crystal, theory, "log10 of the forward rate constant in s⁻¹ (200 °C, per site at unit coverages)", "log10 of the forward rate constant in s⁻¹ (300 °C, per site at unit coverages)", "log10 of the forward rate constant in s⁻¹ (400 °C, per site at unit coverages)", "log10 of the backward rate constant in s⁻¹ (300 °C, per site at unit coverages)"
step Zn(C2H5)(ad) + H(ad) → C2H6(ad) + Zn(ad) on the Ir (111) facet, harmonic transition-state theory on RPBE//rev-vdW-DF2, -0.3, 1.9, 3.4, 2.9